Calculated properties

Compound & System & Method & Remark & Zinc-67 quadrupolar coupling C_Q [MHz] & Electric field gradient asymmetry parameter \\
\hline
amorphous InGaZnO4 (cooled at 270 K/ps) & Zn atom (bonded to 3 O; 3.95 Å from the defect) at an O vacancy (charge 0; the missing O was bonded to 1 Ga and 2 Zn; nearest metals Ga at 1.5 Å, Zn at 1.7 Å, Zn at 1.9 Å, Ga at 2.7 Å and Ga at 2.7 Å) & r²SCAN & such values missed their lab check; a learned potential made the glass; includes a lasting rearrangement of the glass & -52.1 & 0.81 \\